Simulation summary

Q: What does MS1 give for Nb5Te4 [I4/m]?
A: The calculated energy gap is 0.0 eV.

Task: estimate the PBEsol result for BiPdSe [P3m1].
Answer: near-Fermi-level density of states (DOS, window half-width ≈ 0.4 eV) 0.442 states/eV per atom

Task: estimate the PBEsol+DMFT result for a (11-20)-oriented surface of AuBiPdSn [P3m1] (4.3 Å thin film).
Answer: largest screened d-shell local moment in the paramagnetic phase 0.012 Bohr magnetons, maximum instantaneous local moment of a d shell 0.700 Bohr magnetons and quasiparticle mass enhancement factor m*/m_b 1.009

Task: estimate the HSE06 result for CuLa3 [Pnma].
Answer: near-Fermi-level density of states (DOS, window half-width ≈ 0.4 eV) 0.964 states/eV per atom

Task: estimate the SCAN+rVV10 result for Ba2O9V3 [P21] (remark: doubtful: it includes the strain energy of another functional's geometry).
Answer: E_form -3.1 eV per atom

Q: What does r2SCAN give for a (010)-oriented surface of Al5NiRh6 [Cmmm] (12.6 Å thin film)?
A: The magnetic moment per atom is 0.2 μ_B/atom.

Task: estimate the r2SCAN+rVV10 result for the (110) surface of Heusler MnFe2Al [Fm-3m] (4.0 Å film) (remark: not the ground state).
Answer: near-Fermi-level density of states (DOS, window half-width ≈ 0.2 eV) 0.777 states/eV per atom, DOS spin polarization near E_F -6.93 % and maximum site-projected spin moment 2.873 Bohr magnetons

Q: What does MACE-MPA-0 (machine-learned potential) give for a (100)-oriented surface of Ni2SnTb2 [P4/mbm] (3.6 Å thin film)?
A: The surface formation energy is 1.1 J/m².

Q: What does HSE06 give for Fe2Pt3Rh4 [C2/m] (remark: not the ground state)?
A: The near-Fermi-level density of states (DOS, window half-width ≈ 0.4 eV) is 0.568 states/eV per atom, the DOS spin polarization near E_F is -21.05 % and the maximum site-projected spin moment is 3.655 Bohr magnetons.

Task: estimate the r2SCAN result for a nanosheet of HNbS2 [R3m] (4-layer stack).
Answer: calculated minimum direct band gap 2.424 eV

Q: What does PBEsol give for BiLaO6PbSn [R3]?
A: The shear modulus (VRH average) is 27.29 GPa, the aggregate Young's modulus Y (VRH) is 73.58 GPa, the elastic tensor component C11 is 185.9 GPa, the elastic tensor component C12 is 127.8 GPa, the elastic tensor component C13 is 59.63 GPa and the elastic tensor component C33 is 59.05 GPa.

Task: estimate the PBEsol result for ordered NiZr0.25Ti0.75 [I4/mmm].
Answer: near-Fermi-level density of states (DOS, window half-width ≈ 0.4 eV) 1.197 states/eV per atom, DOS spin polarization near E_F -0.51 % and maximum site-projected spin moment 0.272 Bohr magnetons

Q: What does r2SCAN give for the (100) surface of TiRhPtAu [I-4m2] (9.9 Å film)?
A: The surface formation energy is 2.2 J/m².

Task: estimate the r2SCAN+rVV10 result for La3YNi14 [R3m] (remark: doubtful: it includes the strain energy of another functional's geometry).
Answer: enthalpy of mixing ΔH_mix from the R-3m end members Y2Ni7 and La2Ni7 7.017 meV per atom

Task: estimate the TM result for a neutral Na vacancy in AlClH4Na2O4 [P4/nmm] (periodic cell with 48 atoms).
Answer: total spin moment per cell 1 Bohr magnetons and maximum site-projected spin moment 0.118 Bohr magnetons

Task: estimate the PBEsol result for a film, in (001) orientation, of Pt4Ti (thickness: approx. 14 Å, indexing: ordered cell).
Answer: E_vac − E_F 5.0 eV